Formula	System	Method	Remark	Result
crystalline germanium (Fd-3m) with 3.4×10²⁰ cm⁻³ of nitrogen impurities occupying 0.781% of the lattice sites	periodic dopants in the neutral charge state, undoped r2SCAN lattice vectors, spin-orbit effects omitted, bottom of the conduction band taken at L	LAK on r2SCAN geometries	not checked against measurements	ΔE<sub>VBM</sub> (doped minus undoped, host cores aligned) -0.031 eV; unfolded weight at the valence band edge E<sub>v</sub> 96 %; fraction of the valence band edge state on nitrogen 0.8 %; conduction-band shift ΔE<sub>c</sub> relative to the undoped crystal, aligned at the host cores -0.007 eV; spectral weight retained by the conduction band edge 88 %; N contribution to the conduction band minimum 0.7 %
InGaZnO<sub>4</sub>:Ca (R3m, 25% substitution on the Zn site, [Ca] = 3.1×10²¹ cm⁻³)	non-SOC calculation, crystal with distinct Ga and Zn layers, ordered array of charge-neutral dopants, undoped lattice constants from r2SCAN	LAK on r2SCAN geometries	not checked against measurements	ΔE<sub>VBM</sub> (doped minus undoped, host cores aligned) -0.254 eV; unfolded weight at the valence band edge E<sub>v</sub> 78 %; fraction of the valence band edge state on calcium 1.8 %; conduction-band shift ΔE<sub>c</sub> relative to the undoped crystal, aligned at the host cores 0.150 eV; spectral weight retained by the conduction band edge 93 %; Ca contribution to the conduction band minimum 0.9 %
crystalline germanium (Fd-3m) with 2.0×10²⁰ cm⁻³ of carbon impurities occupying 0.463% of the lattice sites	periodic dopants in the neutral charge state, undoped r2SCAN lattice vectors, spin-orbit effects omitted, bottom of the conduction band taken at L	TASK on r2SCAN geometries	not checked against measurements	ΔE<sub>VBM</sub> (doped minus undoped, host cores aligned) -0.007 eV; unfolded weight at the valence band edge E<sub>v</sub> 99 %; fraction of the valence band edge state on carbon 0.4 %; conduction-band shift ΔE<sub>c</sub> relative to the undoped crystal, aligned at the host cores -0.041 eV; spectral weight retained by the conduction band edge 95 %; C contribution to the conduction band minimum 1.0 %
zinc-doped GaAs (F-43m) with a dopant concentration of 8.1×10²⁰ atoms/cm³ (3.7% of the gallium replaced)	neutral dopants on a regular lattice, r2SCAN cell of the dopant-free crystal, SOC off	HSE06 on r2SCAN geometries	not checked against measurements	ΔE<sub>VBM</sub> (doped minus undoped, host cores aligned) 0.122 eV; unfolded weight at the valence band edge E<sub>v</sub> 97 %; fraction of the valence band edge state on zinc 2.1 %; conduction-band shift ΔE<sub>c</sub> relative to the undoped crystal, aligned at the host cores 0.063 eV; spectral weight retained by the conduction band edge 97 %; Zn contribution to the conduction band minimum 0.4 %